Simulation summary

Crystal, Space group, Case, Theory, Remark, Result, measured
chalcopyrite CGSe, -, "(110) facet, 5.9 Å slab", GGA-PBEsol, -, IP 5.33 eV, -
ordered Sn0.5Si0.5O2, "P2, monoclinic", -, MACE-MPA-0 (machine-learned potential), -, average volume per atom 15.9 Å³/atom, -
Cu2H, C2/m, -, r2SCAN+D3(BJ)-ATM, -, density of states within about 0.4 eV of the Fermi energy 0.155 states/eV per atom, -
WMoC, "Pna2_1, orthorhombic", "(010) facet, 9.1 Å slab", optB88-vdW, doubtful: it includes the strain energy of another functional's geometry, surface energy 3.23 J m⁻², -
theta-TaN, P-6m2, "(11-20) surface, 10.2 Å film", GGA-PBEsol, -, density of states within about 0.2 eV of the Fermi energy 0.430 states/eV per atom, -
ordered Hf0.25Zr0.75O2, "Pmm2, orthorhombic", "Nb_Zr center (site 1 of 2), 1 in every 6 substituted", GGA-PBE, -, cell spin magnetic moment 1 Bohr magnetons; highest spin magnetic moment among all atomic sites 0.445 Bohr magnetons, -
ordered TiSi0.5Ge0.5, "C2/m, monoclinic", "neutral Si_Ti center, 28-atom supercell, referenced to the pure elements", PET-OMat-S (machine-learned potential), doubtful: the cell's symmetry or starting geometry may have kept it from a lower structure, formation energy E_f 1.48 eV, -
B1 aluminium nitride, -, "(110) facet, 7.2 Å slab", GGA-PBE, -, conduction band minimum below the vacuum level 3.82 eV, AlN (P63mc): electron affinity 1.9 eV
MgSn2GeO4, "Pm, monoclinic", -, r2SCAN+rVV10, -, electron effective mass m* 0.36 m_0, -
tetragonal hafnium dioxide, -, "(100) facet, 7.1 Å slab", GGA-PBEsol, -, IP 5.82 eV, -
ordered Ge0.75Sn0.25, "P3m1, trigonal", "(11-20) facet, 4.2-Å-thick slab passivated with hydrogen", WC, -, conduction band minimum below the vacuum level 2.61 eV, -
SnPtS4, "C2/m, monoclinic", "atomically thin sheet, N = 2 layers", PET-OMat-S+D3(BJ) (machine-learned potential), -, energy of cleavage 0.40 J m⁻², -